* BiGaSeO6 (P312): MS2 average electron effective mass 0.70 mₑ